Relaxed structures from a DFT study of the reaction Co(Me-amd)2* → Co(Me-amd)* + Me-amd* on Si-terminated CoSi2(111) precovered with 8.1 Cl per nm²

They can include metastable forms and reference structures, such as a clean host or a free molecule. Learned potentials proposed many of the starting structures, and made any amorphous part.

A slab (Cl12Co48Si96), relaxed in rev-vdW-DF2 with the first 72 atoms held:
156
Lattice="13.1029 0 0 -6.5515 11.3475 0 0 0 32.5" pbc="T T F"
Si 4.368 0 6
Si 10.919 0 6
Si 1.092 1.891 6
Si 7.643 1.891 6
Si -2.184 3.783 6
Si 4.368 3.783 6
Si 1.092 5.674 6
Si 7.643 5.674 6
Si -2.184 7.565 6
Si 4.368 7.565 6
Si -5.46 9.456 6
Si 1.092 9.456 6
Co 2.184 0 6.772
Co 8.735 0 6.772
Co -1.092 1.891 6.772
Co 5.46 1.891 6.772
Co 2.184 3.783 6.772
Co 8.735 3.783 6.772
Co -1.092 5.674 6.772
Co 5.459 5.674 6.772
Co -4.368 7.565 6.772
Co 2.184 7.565 6.772
Co -1.092 9.456 6.772
Co 5.459 9.456 6.772
Si 0 0 7.544
Si 6.551 0 7.544
Si 3.276 1.891 7.544
Si 9.827 1.891 7.544
Si 0 3.783 7.544
Si 6.551 3.783 7.544
Si -3.276 5.674 7.544
Si 3.276 5.674 7.544
Si 0 7.565 7.544
Si 6.551 7.565 7.544
Si -3.276 9.456 7.544
Si 3.276 9.456 7.544
Si 2.184 0 9.088
Si 8.735 0 9.088
Si -1.092 1.891 9.088
Si 5.46 1.891 9.088
Si 2.184 3.783 9.088
Si 8.735 3.783 9.088
Si -1.092 5.674 9.088
Si 5.459 5.674 9.088
Si -4.368 7.565 9.088
Si 2.184 7.565 9.088
Si -1.092 9.456 9.088
Si 5.459 9.456 9.088
Co 0 0 9.861
Co 6.551 0 9.861
Co 3.276 1.891 9.861
Co 9.827 1.891 9.861
Co 0 3.783 9.861
Co 6.551 3.783 9.861
Co -3.276 5.674 9.861
Co 3.276 5.674 9.861
Co 0 7.565 9.861
Co 6.551 7.565 9.861
Co -3.276 9.456 9.861
Co 3.276 9.456 9.861
Si 4.368 0 10.633
Si 10.919 0 10.633
Si 1.092 1.891 10.633
Si 7.643 1.891 10.633
Si -2.184 3.783 10.633
Si 4.368 3.783 10.633
Si 1.092 5.674 10.633
Si 7.643 5.674 10.633
Si -2.184 7.565 10.633
Si 4.368 7.565 10.633
Si -5.46 9.456 10.633
Si 1.092 9.456 10.633
Si 9.832 1.913 12.135
Si 6.561 3.799 12.132
Si 3.288 5.694 12.134
Si 9.83 5.661 12.141
Si 6.541 7.564 12.129
Si 0.035 0.02 12.154
Si 3.299 1.833 12.168
Si 0.05 3.76 12.153
Si 0.003 7.603 12.154
Si -3.245 9.498 12.179
Si 3.226 9.488 12.152
Si -0.059 11.332 12.166
Co -2.18 7.567 12.89
Co -5.45 9.46 12.891
Co 10.929 0.051 12.984
Co 7.646 1.925 12.968
Co -2.136 3.806 12.989
Co 4.397 3.808 12.985
Co 1.126 5.706 12.996
Co 7.663 5.709 12.98
Co 4.363 7.628 12.993
Co 1.179 1.832 13.122
Co 0.996 9.498 13.134
Co -2.204 11.295 13.257
Si 8.725 0.028 13.53
Si -1.044 1.906 13.539
Si 2.21 3.788 13.532
Si 8.749 3.796 13.538
Si -1.074 5.709 13.534
Si 5.464 5.712 13.513
Si -4.348 7.597 13.54
Si 2.176 7.612 13.549
Si 5.486 9.494 13.509
Si 5.465 1.893 13.55
Si -1.19 9.324 13.872
Si -4.42 11.2 13.864
Si -2.417 7.121 15.174
Si 7.362 9.024 15.194
Si 3.99 10.742 15.237
Si 7.326 1.351 15.283
Si 4.038 3.196 15.274
Si 10.599 3.204 15.261
Si 0.77 5.047 15.254
Si 7.314 5.165 15.261
Si 4.049 6.98 15.286
Si 0.742 1.258 15.434
Si 0.725 8.845 15.448
Co 11.623 1.278 15.619
Co 1.841 3.148 15.641
Co 5.13 5.072 15.614
Co 1.86 6.927 15.631
Co 5.137 8.866 15.625
Si -2.529 10.735 15.565
Co 1.813 10.747 15.643
Co 5.127 1.293 15.673
Co 8.404 3.254 15.686
Co -1.435 5.108 15.683
Co 8.433 7.057 15.726
Co -1.393 8.848 16.24
Co -4.734 10.793 16.22
Si 9.517 5.161 16.43
Si 9.466 1.291 16.596
Si -0.358 3.186 16.61
Si 6.202 3.206 16.613
Si 2.951 5.045 16.605
Si 6.23 7.017 16.595
Si 2.952 8.843 16.607
Si -0.223 6.818 16.714
Si 6.017 10.75 16.694
Si 3.003 1.431 16.754
Si -3.7 8.721 16.847
Si -0.252 10.878 16.758
Cl -2.163 8.381 18.387
Cl -4.692 9.951 18.375
Cl 9.416 1.575 18.644
Cl -0.336 3.114 18.675
Cl 6.335 3.358 18.669
Cl 3.171 5.109 18.655
Cl 0.177 6.505 18.728
Cl 6.253 7.029 18.671
Cl 2.872 8.837 18.67
Cl 5.558 10.931 18.71
Cl 3.151 1.653 18.804
Cl -0.137 11.09 18.812
